formula, symmetry, system, theory, remark, result
cubic perovskite BaO3Zr, -, -, "an optimally tuned hybrid (PBE-based, with a spin-orbit correction)", -, theoretical energy difference ΔE_g between the smallest direct and fundamental band gaps using the optimally tuned (OT) hybrid 0.23 eV
Ag8Al4Na, "I4/mmm, tetragonal", -, DFT (r2SCAN), -, net spin moment 0.00 μ_B/atom
Fe5Ho3O12 garnet, -, -, r²SCAN+U, -, E_f -2.61 eV atom⁻¹
Ce2Ir12Si7, "P-6, hexagonal", -, DFT (r2SCAN), -, E_f -0.89 eV atom⁻¹
As3Mo2P, "Cm, monoclinic", -, DFT (r2SCAN), -, net spin moment 0.00 μ_B/atom
Ti2Ta3B6, Cmmm, -, DFT (r2SCAN), -, net spin moment 0.00 μ_B/atom
NbNiOs, "P63/mmc, hexagonal", -, r²SCAN+rVV10, -, crystal density 13.70 g/cm^3; signed distance to the hull of all other phases (positive above) -67 meV atom⁻¹; E_coh per atom 7.06 eV atom⁻¹; density of states at the Fermi energy 0.40 per eV per atom
Ag2BaO2, "I41/amd, tetragonal", -, DFT (r2SCAN), -, relative area of the {001} form in the equilibrium morphology 0.0 %
(1 2 1) GeNb surface, "Immm, orthorhombic", -, DFT (r2SCAN), -, surface formation energy 1.67 J m-2
Sc2TcAg, P4/mmm, -, r²SCAN+rVV10, -, bulk elastic modulus 106 GPa
Bi3Ir3O11, "Pn-3, cubic", -, DFT (r2SCAN), -, volume 12.2 Å^3/atom
Ca3PbS4, "R-3m, rhombohedral", -, optB86b-vdW, -, net spin moment 0.00 μ_B/atom
InAsTe3, P21/m, -, r²SCAN+rVV10, -, E_f -0.19 eV atom⁻¹
Zr2Mn3Ir, R-3m, (20-25) surface, DFT (r2SCAN), -, work function Φ 3.80 eV
AlC3Ti4, "P63/mmc, hexagonal", -, DFT (r2SCAN), -, surface energy for the energetically favored orientation and termination 1.60 J m-2; WF of the most easily formed facet in its most stable termination 4.30 eV
Sr3Co(CN)3, P63/m, -, hybrid DFT (HSE06), -, theoretical band gap 1.69 eV
CoIr, P-6m2, (0001) surface, DFT (r2SCAN), -, adsorption energy E_ads of O at the r2SCAN level -0.79 eV; r2SCAN E_ad(CO) -1.91 eV; difference in adsorption energy (O minus CO) at the r2SCAN level 1.114 eV
GeLuTa, "P4/nmm, tetragonal", -, DFT (r2SCAN), -, modulus of elasticity in shear 62 GPa; E 160 GPa
N3Sc2Y, "P-3m1, trigonal", -, DFT (r2SCAN), -, net spin moment 0.00 μ_B/atom
O2ScY, "R-3m, rhombohedral", temperature: 1800, "PET-MAD, by classical dynamics", -, mean α_L (300–1800 K) from uMLIP molecular dynamics 12.4 ppm/°C
(2 0 1) AlSe3Y surface, "Pm, monoclinic", -, r²SCAN+rVV10, perhaps lowered by a distortion, surface formation energy 0.51 J m-2
Al10Ge2O19, "Pm, monoclinic", -, DFT (r2SCAN), -, crystal density 3.37 g/cm^3; signed distance to the hull of all other phases (positive above) 76 meV atom⁻¹; E_coh per atom 6.10 eV atom⁻¹
B5Bi3O12, "Pnma, orthorhombic", -, r²SCAN+rVV10, -, theoretical band gap 3.86 eV
Sc2Ti2O7, C2/m, -, HSEsol, -, volume 12.8 Å^3/atom
CdTe2Tl2, "P21/c, monoclinic", -, hybrid DFT (HSE06), -, theoretical E_g^dir 1.71 eV
SbSe7Sn4, "Cm, monoclinic", -, r²SCAN+rVV10, -, crystal density 5.90 g/cm^3; signed distance to the hull of all other phases (positive above) 39 meV atom⁻¹; E_coh per atom 3.35 eV atom⁻¹; density of states at the Fermi energy 0.29 per eV per atom
Ba7Cu16HoO16, "I-42m, tetragonal", -, r²SCANh, -, E_f -1.52 eV atom⁻¹
OV, "Pmmn, orthorhombic", -, r²SCAN+U, -, μ_0M 0.00 T; energy change from FM to the most stable non-FM ordering -329 meV per magnetic atom
(0 1 0) CSiTi3 surface, "Cmcm, orthorhombic", -, DFT (r2SCAN), -, surface formation energy 2.29 J m-2
C2GeTi3 MAX phase, -, -, DFT (r2SCAN), -, surface energy of the most stable facet and termination in the C-rich limit 2.00 J m-2; C-rich-limit work function ϕ of the energetically favoured termination of the easiest-to-form face 3.99 eV
Ir2O6Sn, "P-31m, trigonal", -, hybrid DFT (HSE06), -, theoretical E_g^dir 0.15 eV
(1 1 3) Pd9TmZr2 surface, "P4/mmm, tetragonal", -, RPBE, -, ΔE_CO* (RPBE) -1.50 eV